DFT results

crystal & space group & case & functional & shortest Ca–O bond length, q = +2 [Å] & off-centre displacement of the Ca atom at charge +2 [Å] & shortest Ca–O bond length, q = +1 [Å] & off-centre displacement of the Ca atom at charge +1 [Å] & shortest Ca–O bond length, q = 0 [Å] & off-centre displacement of the Ca atom at charge 0 [Å] \\
\hline
HZO & P-1 & substitutional calcium impurity at the zirconium site, ordered alloy & HSE06 hybrid DFT & 2.17 & 0.22 & 2.16 & 0.24 & 2.20 & 0.20 \\